DFT results

Within rev-vdW-DF2, the SiH2I2 adsorbate on the Si termination of CoSi2(111) with an existing CO adlayer (3.6 CO nm⁻²) (1.12 nm² surface supercell) (remark: this method missed its lab check on clean surfaces) is found to have an adsorption energy, with more negative values meaning stronger binding of -0.59 eV and an adsorption energy difference from the bare surface (positive if weaker) of -0.06 eV.
Within r2SCAN+rVV10//rev-vdW-DF2, Al(CH3)3 on Al/Ni-terminated NiAl(110) + 3.0 Me-amd/nm² precoverage (1.64 nm² cell, Me-amd: N,N'-dimethylacetamidinate) (remark: the same calculation in rev-vdW-DF2 missed its lab check on clean surfaces) is found to have an adsorption energy, with more negative values meaning stronger binding of -0.51 eV.